Simulation summary

gas-phase dissociative ionization e⁻ + SnMe(NH2)3 → SnMe(NH2)2⁺ + NH2 + 2 e⁻; ωB97M-V//ωB97X-D3(BJ) (remark: not checked against measurements); reaction threshold energy from thermochemistry at 0 K 9.46 eV
bare (111)-oriented copper surface, C atom (in CH3In; bonded to 3 H and In) of reacted InMe3 (split into CH3In (on Cu) and 2 × CH3 (on Cu)), adsorbed at an areal density of 1.14/nm²; r²SCAN+rVV10 (remark: other products may be lower); r(C-H) 1.09 Å; r(C-In) 2.16 Å; perpendicular height above the outermost heavy atom of the adsorbate-free substrate 4.2 Å
wurtzite AlN in P6_3mc, N-site vacancy paired with interstitial H, charge +1, spin 1/2, about C1 symmetry, nucleus: N with 4 Al at 1.86 to 1.89 Å, 1.86 Å from the atom with the most spin, mean of 2 alike; DD-PBE0 on HSE06 geometries (remark: this charge is never the stable one; the sign means little, as η is near 1); ¹⁴N nuclear quadrupole coupling constant 0.19 MHz
amorphous multicomponent oxide with In, Ga and Zn cations in a mole ratio of 1:2:1, O atom (bonded to 1 In, 1 Ga and 1 Zn; 3.50 Å from the defect) at an O vacancy (charge +2; the missing O was bonded to 3 In; nearest metals In at 2.3 Å, In at 2.5 Å, In at 2.7 Å, Ga at 3.3 Å and Ga at 3.9 Å); r²SCAN (remark: such values missed their lab check; a learned potential made the glass); ¹⁷O QCC (C_Q) 4.61 MHz; η (EFG) 0.80
amorphous InGaZnO4 of low density (4.75 g/cm³), O atom (bonded to 1 In and 2 Ga at 1.84 to 2.18 Å), defect-free, quenched sample 2; r²SCAN (remark: such values missed their lab check; a learned potential made the glass); ¹⁷O QCC (C_Q) 4.07 MHz; η (EFG) 0.73
an O vacancy in a stack of orthorhombic Hf0.5Zr0.5O2 between TiN(111) electrodes, 8.6 Å from the electrode's outer plane at interface 2, in the orthorhombic Hf0.5Zr0.5O2, at a site bonded to 2 Hf + 1 Zr, 6.3×10¹³ per cm²; r²SCAN (remark: one site in one model); electrons donated by the defect to the electrode (Bader) 0.02; shortest interatomic distance across the vacancy (Zr–Hf) 3.48 Å
rutile-structured TiO2 with 2 aluminum substituted for titanium and 1 missing oxygen atom per 8 formula units, film orientation: (100), biaxial strain: +1%, space group: P1, configuration: lowest in energy found; PBEsol (remark: not checked against measurements); lowest optical phonon frequency at q = 0 (23-atom cell, no non-analytic correction) 85 cm-1; maximum zone-center optical frequency ω_max for the 23-atom cell excluding LO-TO splitting 844 cm-1
a-HfO2 (6.7 OH/nm²), reaction O-H* + HfCp2Me2 → O-Hf(C5H5)2Me* + CH4 (HfCp2Me2 = bis(cyclopentadienyl)dimethylhafnium) at a full inhibitor layer of butanethiol (bound by BuSH + OH* → C4H9S* + H2O; 3.3 per nm²), less one molecule per cell,, 10 Pa gas pressure, 1.19 nm² cell; transition-state theory on rev-vdW-DF2//r²SCAN+rVV10 (remark: not checked against measurements; from a constrained structure, not a true saddle; one patch of a glass that a learned potential made; the top may be a constrained point on the way into the layer; with estimated vibrations); Arrhenius activation energy of the reaction from the adsorbed state at 250 °C 0.46 eV; log10 k_fwd (k_fwd in s⁻¹, adsorbed reactant) at 250 °C 6.8; log10(k_−1/s⁻¹) for the reverse step at 250 °C -10.8; log10 of the probability of reaction per gas-surface collision at 250 °C -4.9